First-principles data

1. non-crystalline Ga-Zn oxide of metal composition Ga:Zn = 1:5, O atom (bonded to 2 Ga and 1 Zn; to 1 Ga and 2 Zn without the defect; 3.87 Å from the defect) at interstitial H (charge -1; as a hydroxyl; nearest metals Zn at 2.4 Å, Zn at 2.6 Å, Zn at 2.7 Å, Zn at 2.7 Å and Zn at 2.7 Å): HSE06 on r²SCAN geometries (remark: such values missed their lab check; a learned potential made the glass; metals trap two of the electrons, and in HSE06 such forms are almost never as stable as charge +1; includes a lasting rearrangement of the glass) ¹⁷O quadrupolar coupling constant C_Q 5.07 MHz
2. diamond cubic Si (space group Fd-3m), B on Si's site next to Ga on Si's site, net spin 1 μB at charge -1 and 0 μB at charge -2: HISS (remark: the pair isn't bound at some charges; from an extrapolated curve; such barriers missed their lab check, and real ones can be far lower) classical hole capture barrier at charge -2 from the configuration coordinate diagram 0.47 eV
3. interstitial O in loosely packed, low-density amorphous InGaZnO$_4$ (5.24 g/cm³), at a site where it rests at charge 0 as a peroxide ion, with O bonded to Ga at 1.93 Å, Zn at 2.25 Å, In at 2.48 Å, and O bonded to Zn at 2.11 Å, In at 2.15 Å, Zn at 2.38 Å: DFT-HSE06 (remark: a learned potential made the glass; not checked against measurements, and a related check on crystals missed; the RPA puts such levels lower in energy; one site in one model; includes a lasting rearrangement of the glass) E$_c$ − ε(0/2−) 1.29 eV
4. EtOH adsorbed on GaAs(100)-(2×2), ending in As-S pairs, molecular adsorption, coverage 0.78 nm⁻²: RPBE-D3//r²SCAN+rVV10 (remark: not checked against measurements) E$_{ads}$ (negative for stable adsorption) -0.50 eV
5. amorphous SiO2 with 4.1 F per nm², ligand transfer F* + CCl4 → Cl* + CFCl3, which hands Cl to a top Si atom (originally bonded to 3 O and 1 F), 1.45 nm² cell: r²SCAN+rVV10 (remark: not checked against measurements; one patch of a glass that a learned potential made; the surface is metastable, as it has a lower form) binding energy of the reactant on the surface before reaction (negative if bound) -0.50 eV, ΔE$_{rxn}$ (separated reactants → separated products) 0.31 eV, final-state energy before desorption, relative to the separated reactants 0.08 eV, product desorption energy 0.23 eV
6. CH$_3$CH(CH$_3$)OH(a) → CH$_3$CH(CH$_2$)OH(a) + H(a) on the Ru(0001) surface with a preadsorbed chlorine density of 5.9 atoms/nm², 1.02 nm² surface supercell: r²SCAN+rVV10//rev-vdW-DF2 (remark: the same calculation in rev-vdW-DF2 missed its lab check on clean surfaces' barriers; any barrier to entering the layer is left out) apparent activation barrier, referenced to the gas-phase reactant -0.43 eV
7. non-crystalline Ga-Zn oxide of metal composition Ga:Zn = 1:1, O atom (bonded to 1 Ga and 2 Zn; to 1 Ga and 3 Zn without the defect; 2.42 Å from the defect) at interstitial H (charge -1; as a hydroxyl; nearest metals Zn at 2.3 Å, Zn at 2.4 Å, Ga at 2.6 Å, Zn at 2.9 Å and Ga at 2.9 Å): LAK on r²SCAN geometries (remark: such values missed their lab check; a learned potential made the glass; metals trap two of the electrons; includes a lasting rearrangement of the glass) ¹⁷O quadrupolar coupling constant C_Q 5.20 MHz
8. CH$_3$OH(a) → CH$_2$OH(a) + H(a) on the Ir(111) surface with a preadsorbed oxygen density of 9.7 atoms/nm², 1.03 nm² surface supercell: RPBE//rev-vdW-DF2 (remark: the layer rearranges into a higher form than its reference, and a lower one may exist; the barrier may be too high, as the path starts above the reactants' lowest state; the search may have missed a lower arrangement of the layer) reverse activation barrier from the separately adsorbed products 0.58 eV